Calculated properties

Within r²SCAN, KSrRhO3 in C2/m is found to have a ⟨V_Bader⟩(K) of 18.9 Å3, a ⟨V_Bader⟩(Sr) of 16.5 Å3, a ⟨V_Bader⟩(Rh) of 16.9 Å3 and a ⟨V_Bader⟩(O) of 14.6 Å3.